DFT results

Ca5In2Si2 in Cmce, No. 64 by r²SCAN => mean imaginary part of the interband dielectric function from 800 to 2500 nm 25
ScRh4B4 in P42/nmc by r²SCAN => mean imaginary part of the interband dielectric function from 800 to 2500 nm 32
Ca2AuGe3 in Fmmm, No. 69 by r²SCAN => mean imaginary part of the interband dielectric function from 800 to 2500 nm 21
Hf4ZnC2As in P-6m2 by r²SCAN => mean imaginary part of the interband dielectric function from 800 to 2500 nm 27
Zr5Si3B in P63/mcm, No. 193 by r²SCAN => mean imaginary part of the interband dielectric function from 800 to 2500 nm 23
Ni2CuAgN in P4/mmm by r²SCAN => mean imaginary part of the interband dielectric function from 800 to 2500 nm 23
BaAu6Ge3 in R3 by r²SCAN => mean imaginary part of the interband dielectric function from 800 to 2500 nm 38
TiIrZn in P-3m1, No. 164 by r²SCAN => mean imaginary part of the interband dielectric function from 800 to 2500 nm 35
MnTeS in P3m1, No. 156 by r2SCAN+rVV10 => mean imaginary part of the interband dielectric function from 800 to 2500 nm 16
LuNiSn in Pnma, No. 62 by r²SCAN => mean imaginary part of the interband dielectric function from 800 to 2500 nm 21
Pd5Au4In in P4/mmm, No. 123 by r²SCAN => mean imaginary part of the interband dielectric function from 800 to 2500 nm 37
BaAgSn2S4 in Cmcm, No. 63 by r2SCAN+rVV10 => mean imaginary part of the interband dielectric function from 800 to 2500 nm 4.0
W2Rh5Pt5 in C2/m by r²SCAN => mean imaginary part of the interband dielectric function from 800 to 2500 nm 78
Ca2Pd2Cu4P5 in I4/mmm by r²SCAN => mean imaginary part of the interband dielectric function from 800 to 2500 nm 18
CsIr2As2 in I4/mmm by r²SCAN => mean imaginary part of the interband dielectric function from 800 to 2500 nm 3.3
HfTa2Mo in Immm, No. 71 by r²SCAN => mean imaginary part of the interband dielectric function from 800 to 2500 nm 32
FeRhAl2 in P4/mmm by r²SCAN => mean imaginary part of the interband dielectric function from 800 to 2500 nm 42
Sc4RhPd3 in P4/mmm by r²SCAN => mean imaginary part of the interband dielectric function from 800 to 2500 nm 18
CuNiRhS4 in Imma, No. 74 by r²SCAN => mean imaginary part of the interband dielectric function from 800 to 2500 nm 19
Ca3AgGa3Ge2 in P-62m, No. 189 by r²SCAN => mean imaginary part of the interband dielectric function from 800 to 2500 nm 25
Ti4Sb2AsP in P-3m1 by r²SCAN => mean imaginary part of the interband dielectric function from 800 to 2500 nm 34
AsTeSe3 in P21/m by r2SCAN+rVV10 => mean imaginary part of the interband dielectric function from 800 to 2500 nm 19
Cu5AgAu4 in Pmmm, No. 47 by r²SCAN => mean imaginary part of the interband dielectric function from 800 to 2500 nm 9.1
Sc4Bi2AsTe in P2/m by r2SCAN+rVV10 => mean imaginary part of the interband dielectric function from 800 to 2500 nm 11
Nb3Ru5 in Cmmm, No. 65 by r²SCAN => mean imaginary part of the interband dielectric function from 800 to 2500 nm 45
Pd8Au2Te in Immm, No. 71 by r²SCAN => mean imaginary part of the interband dielectric function from 800 to 2500 nm 46
FePdPtAu in P4mm by r²SCAN => mean imaginary part of the interband dielectric function from 800 to 2500 nm 34
La2Rh2In in Immm, No. 71 by r²SCAN => mean imaginary part of the interband dielectric function from 800 to 2500 nm 30
Sc3Ge2 in R-3 by r²SCAN => mean imaginary part of the interband dielectric function from 800 to 2500 nm 24
NbPdPt in Cmcm, No. 63 by r²SCAN => mean imaginary part of the interband dielectric function from 800 to 2500 nm 34
BaGeSi in Pmmm, No. 47 by r²SCAN => mean imaginary part of the interband dielectric function from 800 to 2500 nm 12
TaRuRhPd in Pmmm, No. 47 by r²SCAN => mean imaginary part of the interband dielectric function from 800 to 2500 nm 34